Calculated properties

* monoclinic hafnium(IV) oxide (P2₁/c, #14), interstitial iridium, μ_tot(q = +1) = 0 μB, μ_tot(q = 0) = 1 μB: r²SCAN (remark: one charge is never the lowest (negative U); such values missed their lab check) E_rel (q = +1, from the q = 0 geometry) 1.92 eV, mean number of phonons emitted (Huang–Rhys factor) on relaxing in charge state +1 from the charge 0 geometry 84, effective mode energy in charge state +1, one-dimensional +1/0 configuration coordinate 20 meV, effective mode energy in charge state 0, one-dimensional +1/0 configuration coordinate 18 meV
* β-trisilicon tetranitride, carbon-hydrogen pair (C_Si–Hᵢ), μ_tot(q = -1) = 0 μB, μ_tot(q = -2) = 1 μB: DD-r2SCAN (remark: it has rearranged away from the named sites; one charge is never the lowest (negative U); such values missed their lab check) E_rel (q = -1, from the q = -2 geometry) 2.07 eV
* diamond cubic elemental silicon (Fd3̄m, #227), platinum-hydrogen pair (Pt_Si–Hᵢ), μ_tot(q = +1) = 0 μB, μ_tot(q = 0) = 1 μB: HISS (remark: such values missed their lab check) E_rel (q = +1, from the q = 0 geometry) 0.19 eV, E_rel (q = 0, from the q = +1 geometry) 0.22 eV
* α-quartz silicon(IV) oxide (P3₂21, #154), magnesium-hydrogen pair (Mg_Si–Hᵢ), μ_tot(q = +2) = 1 μB, μ_tot(q = +1) = 0 μB: DD-r2SCAN (remark: it has rearranged away from the named sites; the same atoms are lower as another defect; such values missed their lab check) E_rel (q = +2, from the q = +1 geometry) 1.64 eV, mean number of phonons emitted (Huang–Rhys factor) on relaxing in charge state +2 from the charge +1 geometry 39, effective mode energy in charge state +2, one-dimensional +2/+1 configuration coordinate 36 meV, E_rel (q = +1, from the q = +2 geometry) 1.81 eV, mean number of phonons emitted (Huang–Rhys factor) on relaxing in charge state +1 from the charge +2 geometry 36, effective mode energy in charge state +1, one-dimensional +2/+1 configuration coordinate 44 meV
* 4H-carborundum, titanium at the silicon position, quasi-cubic Si site, spin moment 0 μB in charge state 0 and 1 μB in charge state -1: r²SCAN (remark: one charge would lose its carrier to a band; such values missed their lab check) E_rel (q = 0, from the q = -1 geometry) 0.35 eV, mean number of phonons emitted (Huang–Rhys factor) on relaxing in charge state 0 from the charge -1 geometry 5.7, effective mode energy in charge state 0, one-dimensional 0/-1 configuration coordinate 51 meV, effective mode energy in charge state -1, one-dimensional 0/-1 configuration coordinate 46 meV, PL band width W(0 K) for hole capture by the -1 state 0.37 eV
* InGaZnO4 (P2/m), P on O's site, with its cations ordered, on the O site with 2 Ga + 2 Zn neighbours at a mean 2.03 Å, net spin 0 μB at charge +1 and 1 μB at charge 0, in a metastable form at charge +1: DD-r2SCAN (remark: one charge is never the lowest (negative U); such values missed their lab check) E_rel (q = +1, from the q = 0 geometry) 1.50 eV
* α-aluminum(III) oxide, interstitial gold, μ_tot(q = 0) = 1 μB, μ_tot(q = -1) = 0 μB: r²SCAN (remark: one charge is never the lowest (negative U); such values missed their lab check) E_rel (q = 0, from the q = -1 geometry) 1.60 eV, mean number of phonons emitted (Huang–Rhys factor) on relaxing in charge state 0 from the charge -1 geometry 54, effective mode energy in charge state 0, one-dimensional 0/-1 configuration coordinate 24 meV, E_rel (q = -1, from the q = 0 geometry) 1.37 eV, mean number of phonons emitted (Huang–Rhys factor) on relaxing in charge state -1 from the charge 0 geometry 33, effective mode energy in charge state -1, one-dimensional 0/-1 configuration coordinate 34 meV